Simulation summary

Calculations on AlInO3 (R3c) (-1% (0001) biaxial strain) with HSE06@PBE yield a computed band gap E_g of 3.9 eV.